Q: What does vdW-DF2 give for hydrogen adatom on a clean molybdenum (110) surface (surface concentration 0.89E14 cm-2)?
A: The shortest bond from adsorbate H to surface Mo is 1.95 Å.